Calculated properties

Compound	System	Functional	Remark	Result
amorphous In-Ga-Zn oxide (In:Ga:Zn = 1:3:2)	Ga atom (bonded to 4 O; 2.91 Å from the defect) at an O vacancy holding one H (charge -1; as H on metal; the missing O was bonded to 1 In, 1 Ga and 2 Zn; nearest metals Ga at 1.5 Å, Zn at 1.9 Å, Zn at 2.6 Å, In at 2.7 Å and Ga at 3.6 Å)	HSE06 on r2SCAN geometries	such values missed their lab check; a learned potential made the glass; it may ionize in a larger cell; metals trap two of the electrons, and in HSE06 such forms are almost never as stable as charge +1	⁷¹Ga quadrupolar coupling constant C_Q 15.8 MHz
a-InGaZnO4 (cooling rate 3 K/ps)	Ga atom (bonded to 5 O; 3.12 Å from the defect) at an O vacancy (charge +2; the missing O was bonded to 3 In; nearest metals In at 2.3 Å, In at 2.6 Å, In at 2.7 Å, Ga at 2.8 Å and Ga at 3.1 Å)	LAK on r2SCAN geometries	such values missed their lab check; a learned potential made the glass	⁷¹Ga quadrupolar coupling constant C_Q -7.5 MHz
glassy Ga2O3	Ga atom (bonded to 5 O at 1.92 to 2.05 Å), pristine, quenched model 4	r²SCAN	such values missed their lab check; a learned potential made the glass; the sign means little, as η is near 1	⁷¹Ga quadrupolar coupling constant C_Q -19.4 MHz; electric field gradient asymmetry parameter 0.95
non-crystalline In–Ga–Zn oxide with [In]:[Ga]:[Zn] = 2:1:2	Ga atom (bonded to 4 O; to 5 O without the defect; 2.19 Å from the defect) at an O vacancy holding one H (charge +1; as H on metal; the missing O was bonded to 1 In, 1 Ga and 2 Zn; nearest metals Zn at 2.0 Å, Zn at 2.0 Å, Ga at 2.2 Å, In at 2.9 Å and Zn at 3.1 Å)	HSE06 on r2SCAN geometries	such values missed their lab check; a learned potential made the glass; includes a lasting rearrangement of the glass	⁷¹Ga quadrupolar coupling constant C_Q 48.3 MHz
non-crystalline In–Ga–Zn oxide with [In]:[Ga]:[Zn] = 2:1:1	Ga atom (bonded to 4 O; 2.39 Å from the defect) at interstitial H (charge -1; as a hydroxyl; nearest metals Ga at 2.3 Å, Ga at 2.4 Å, Zn at 2.6 Å, Zn at 2.6 Å and Zn at 2.6 Å)	r²SCAN	such values missed their lab check; a learned potential made the glass; it may ionize in a larger cell; metals trap two of the electrons, and in HSE06 such forms are almost never as stable as charge +1	⁷¹Ga quadrupolar coupling constant C_Q 27.3 MHz; electric field gradient asymmetry parameter 0.25
amorphous GaZnO_x (Ga/Zn = 5/1)	Ga atom (bonded to 4 O; 2.91 Å from the defect) at an O vacancy (charge +2; the missing O was bonded to 1 Ga and 2 Zn; nearest metals Ga at 2.3 Å, Zn at 2.9 Å, Ga at 2.9 Å, Zn at 2.9 Å and Ga at 3.3 Å)	LAK on r2SCAN geometries	such values missed their lab check; a learned potential made the glass	⁷¹Ga quadrupolar coupling constant C_Q 20.1 MHz
amorphous Ga-Zn oxide (Ga:Zn = 1:1)	Ga atom (bonded to 4 O at 1.80 to 1.92 Å), defect-free, quenched sample 2	r²SCAN	such values missed their lab check; a learned potential made the glass	⁷¹Ga quadrupolar coupling constant C_Q -12.5 MHz; electric field gradient asymmetry parameter 0.88
amorphous GaZnO_x (Ga/Zn = 1/2)	Ga atom (bonded to 4 O; 3.35 Å from the defect) at interstitial H (charge -1; as a hydroxyl; nearest metals Ga at 2.4 Å, Zn at 2.5 Å, Zn at 2.5 Å, Zn at 2.6 Å and Zn at 3.0 Å)	r²SCAN	such values missed their lab check; a learned potential made the glass; it may ionize in a larger cell; metals trap two of the electrons, and in HSE06 such forms are almost never as stable as charge +1; the sign means little, as η is near 1	⁷¹Ga quadrupolar coupling constant C_Q -11.6 MHz; electric field gradient asymmetry parameter 0.98